Calculated properties

When Au₂TaF₃ in Pm is calculated with r²SCAN, the net moment is 0.0 μB per atom.